First-principles data

crystal, space group, system, method, remark, result
CsB2C6, "Amm2, orthorhombic", +0.8% uniaxial deformation along [010], GGA-PBE, -, volume 16 Å³ per atom
MoNbZr2C4, "R3m, rhombohedral", -, PET-OMat-S (machine-learned potential), -, volume 12 Å³ per atom
SnCoNb half-Heusler, -, "biaxially strained by +1.5% in the (001) plane, cell otherwise fixed", GGA-PBE, -, computed energy band gap 1.0 eV
NbHfSe4, -, "two-dimensional structure, +0.5% in-plane uniaxial strain perpendicular to the shortest lattice vector", WC, doubtful, density of electronic states g(E) within roughly 0.2 eV on either side of the Fermi level 0.435 states/eV per atom